| Compound | Space group | Theory | Result |
|---|---|---|---|
| C2 V1 W1 | P-6m2 | r2SCAN | density 11.02 g/cm³; energy above competing phases 30 meV/atom; cohesive energy 7.33 eV/atom; states at Fermi level 0.22 per eV per atom |
| LiRhBe4 | F-43m | PBE | bulk modulus 125 GPa |
| NbCo2Be | Fm-3m | r2SCAN | density 7.67 g/cm³; cohesive energy 5.10 eV/atom; states at Fermi level 0.266 per eV per atom |
| Be2 N2 Zn1 | I-4m2 | HSE06, on the structure from r2SCAN, of the electrons alone, at long wavelengths | refractive index in HSE06 2.196; birefringence in HSE06 0.155 |
| Cs1 Na1 O1 | R-3m | rev-vdW-DF2 | density 4.06 g/cm³; energy above competing phases 13 meV/atom |
| Ge1 H3 Th2 | P-3m1 | r2SCAN | density 9.30 g/cm³; cohesive energy 4.42 eV/atom; states at Fermi level 0.437 per eV per atom |
| Au1 F2 Li1 | R-3m | the RPA on the volume (on PBEsol's orbitals) | volume by the RPA 12.06 Å³ per atom |
| MnFePt2 | Pmmm | r2SCAN | density 14.56 g/cm³; energy above competing phases 16 meV/atom; cohesive energy 5.35 eV/atom; states at Fermi level 0.46 per eV per atom |